DFT results

formula & case & functional & remark & log k (base 10, k in s⁻¹) for the surface reaction from the adsorbed state at 250 °C \\
\hline
NH$_2$/H-terminated Si(100)-(2×1) (one of each per dimer, all NH$_2$ on the same side of the dimer row) & reaction N-H* + HfCl4 → N-HfCl3* + HCl, 1.18 nm² periodic slab, gas held at 10 Pa & transition-state theory on HSE06-D3(BJ)//r²SCAN+rVV10 & r2SCAN+rVV10 missed its lab check on sticking probabilities; with estimated vibrations & 2.3 \\
a-HfO$_2$ slab with 6.7 surface OH per nm² & reaction HfCl4 → HfCl3* + Cl* at a full inhibitor layer of dichlorodimethylsilane (bound by SiMe2Cl2 + H* → SiC2H6Cl* + HCl; 3.3 per nm²), 1.19 nm² periodic slab, gas held at 10 Pa & transition-state theory on rev-vdW-DF2//r²SCAN+rVV10 & not checked against measurements; an unconfirmed saddle; one patch of a glass that a learned potential made; with estimated vibrations & -9.3 \\
(0001)-oriented β-Si$_3$N$_4$ surface exposing 6.0 Si-H sites/nm² and 6.0 NH sites/nm² & reaction N-H* + Ru(EtCp)2 → N-Ru(EtCp)* + EtCpH (Ru(EtCp)2 = bis(ethylcyclopentadienyl)ruthenium), 1.50 nm² periodic slab, gas held at 10 Pa & transition-state theory on optB88-vdW//r²SCAN+rVV10 & r2SCAN+rVV10 missed its lab check on sticking probabilities; with estimated vibrations & -14.8 \\
amorphous Si$_2$N$_2$O surface terminated with 1.7 NH$_2$, 3.4 OH and 3.4 NH groups per nm² & reaction N-H* + Hf(MeCp)2Me(OMe) → N-Hf(MeCp)2Me* + MeOH (Hf(MeCp)2Me(OMe) = methoxo(methyl)bis(methylcyclopentadienyl)hafnium), 1.18 nm² periodic slab, gas held at 10 Pa & transition-state theory on HSE06-D3(BJ)//r²SCAN+rVV10 & r2SCAN+rVV10 missed its lab check on sticking probabilities; its edge-sharing tetrahedra may be unusually reactive; one patch of a glass that a learned potential made; the slab has a lower form; with estimated vibrations & -0.8 \\
a-SiO$_2$ slab with 4.1 surface OH per nm² & reaction O-[C10H23Si]* + HfCp(NMe2)3 → O-Hf(C5H5)(NMe2)2* + [C10H23Si]NMe2 (HfCp(NMe2)3 = (cyclopentadienyl)tris(dimethylamido)hafnium) at a full inhibitor layer of (dimethylamino)dimethyl(octyl)silane (bound by SiMe2(nOct)(NMe2) + H* → SiC10H23* + C2H7N; 2.8 per nm²), less one molecule per cell,, 1.45 nm² periodic slab, gas held at 10 Pa & transition-state theory on ωB97M-V//r²SCAN+rVV10 & not checked against measurements; one patch of a glass that a learned potential made; the reference layer relaxed to a lower form; the slab has a lower form; with estimated vibrations & -15.8 \\
bare W(110) slab & reaction Hf(MeCp)2Me2 → Hf(MeCp)Me2* + MeCp* (Hf(MeCp)2Me2 = dimethylbis(methylcyclopentadienyl)hafnium) at a full inhibitor layer of butanethiol (bound by BuSH → C4H9S* + ½ H2; 6.1 per nm²), 1.48 nm² periodic slab, gas held at 10 Pa & transition-state theory on rev-vdW-DF2//r²SCAN+rVV10 & not checked against measurements; a structure isn't fully relaxed; a surface atom is drawn up, over an unknown barrier; from a constrained structure, not a true saddle; its electronic state is in doubt; the inhibitors move aside, over an unknown barrier; the top may be a constrained point on the way into the layer; with estimated vibrations & -79.7 \\
bare Mo(110) slab & reaction [C4H7O]* + Ru(tmm)(CO)3 → [C4H7O]Ru(tmm)(CO)2* + CO (Ru(tmm)(CO)3 = tricarbonyl(trimethylenemethane)ruthenium) at a full inhibitor layer of butanal (bound by butanal → C4H7O* + ½ H2; 5.9 per nm²), less one molecule per cell,, 1.54 nm² periodic slab, gas held at 10 Pa & transition-state theory on r²SCAN+rVV10 & not checked against measurements; from a constrained structure, not a true saddle; with estimated vibrations & -16.7 \\
bare Cu(111) slab & reaction [C6H5S]* + Ru(tmm)(CO)3 → [C6H5S]Ru(tmm)(CO)2* + CO (Ru(tmm)(CO)3 = tricarbonyl(trimethylenemethane)ruthenium) at a full inhibitor layer of benzenethiol (bound by PhSH → C6H5S* + ½ H2; 5.4 per nm²), less one molecule per cell,, 1.48 nm² periodic slab, gas held at 10 Pa & transition-state theory on optB88-vdW//r²SCAN+rVV10 & not checked against measurements; a lower path may exist; from a constrained structure, not a true saddle; with estimated vibrations & -33.0 \\
bare Ru(0001) slab & reaction [C4H9S]* + Hf(MeCp)2Me2 → Me* + [C4H9S]Hf(MeCp)2Me (Hf(MeCp)2Me2 = dimethylbis(methylcyclopentadienyl)hafnium) at a full inhibitor layer of butanethiol (bound by BuSH → C4H9S* + ½ H2; 5.7 per nm²), less one molecule per cell,, 1.57 nm² periodic slab, gas held at 10 Pa & transition-state theory on rev-vdW-DF2//r²SCAN+rVV10 & not checked against measurements; from a constrained structure, not a true saddle; with estimated vibrations & -32.0 \\
clean (100)-oriented TiN surface & reaction [C3H7O]* + Ru(tmm)(CO)3 → [C3H7O]Ru(tmm)(CO)2* + CO (Ru(tmm)(CO)3 = tricarbonyl(trimethylenemethane)ruthenium) at a full inhibitor layer of isopropanol (bound by iPrOH → C3H7O* + ½ H2; 5.0 per nm²), 1.78 nm² periodic slab, gas held at 10 Pa & transition-state theory on rev-vdW-DF2//r²SCAN+rVV10 & not checked against measurements; from a constrained structure, not a true saddle; its electronic state is in doubt; with estimated vibrations & -47.9 \\
Cu2O(100) with 5.6 bridging OH per nm² (a model of copper's native oxide), carrying the product of Mo(cht)(CO)3 → Mo(cht)(CO)2* + CO & reaction Mo(cht)(CO)2* + H2 → MoH(CO)2(cht·H)*, 1.43 nm² cell, gas at 10 Pa & transition-state theory on optB88-vdW//r²SCAN+rVV10 & not checked against measurements; the reference surface relaxed to a lower form; with estimated vibrations & -0.3 \\
model Ru native oxide: disordered RuO$_2$ overlayer on Ru(0001), 3.8 OH per nm² & reaction HfCp2Cl2 → Hf(C5H5)Cl2* + C5H5* (with further changes of bonds; HfCp2Cl2 = dichlorobis(cyclopentadienyl)hafnium), 1.57 nm² periodic slab, gas held at 10 Pa & transition-state theory on optB88-vdW//r²SCAN+rVV10 & r2SCAN+rVV10 missed its lab check on sticking probabilities; a lower path may exist; includes a rearrangement of the surface; its electronic state is in doubt; one patch of a glass that a learned potential made; other bonds change too; with estimated vibrations & 5.1 \\